| formula | system | theory | remark | result |
|---|---|---|---|---|
| substrate-free Hf0.5Zr0.5O2 film 4 cation layers thick, cut parallel to the (110) plane of the tetragonal P42/nmc crystal | indexed on a 3.6 × 3.6 × 5.2 Å cell, Hf and Zr in alternate planes, with 2 × (O replaced by 2 F) on each face per 26 Å² cell | r2SCAN+rVV10 | not checked against measurements; the film left that phase as it relaxed, and what it became depends on the search | interlayer separation Δz between cation planes 1 and 2 (plane 1 at the surface, two-face average) 2.828 Å; interlayer separation Δz between cation planes 2 and 3 (plane 1 at the surface, two-face average) 2.332 Å |
| unsupported 8-cation-layer (101) slab cleaved from ferroelectric o-ZrO2 (Pca21) | polar axis c, with 1 × (O replaced by NH) on each face per 37 Å² cell | r2SCAN+rVV10 | not checked against measurements; it may have no barrier to the lower form; only metastable | cation interlayer distance d_1,2, counted from the positive polar face 1.381 Å; cation interlayer distance d_2,3, counted from the positive polar face 2.041 Å; cation interlayer distance d_3,4, counted from the positive polar face 1.756 Å; cation interlayer distance d_4,5, counted from the positive polar face 1.857 Å; cation interlayer distance d_5,6, counted from the positive polar face 1.860 Å; cation interlayer distance d_6,7, counted from the positive polar face 1.942 Å |
| a free-standing (100) film of 6 cation layers cut from monoclinic (P21/c) HfO2 | with 1 × (O replaced by 2 Cl) on each face per 27 Å² cell | r2SCAN+rVV10 | not checked against measurements | interlayer separation Δz between cation planes 1 and 2 (plane 1 at the surface, two-face average) 2.330 Å; interlayer separation Δz between cation planes 2 and 3 (plane 1 at the surface, two-face average) 2.780 Å; interlayer separation Δz between cation planes 3 and 4 (plane 1 at the surface, two-face average) 2.238 Å |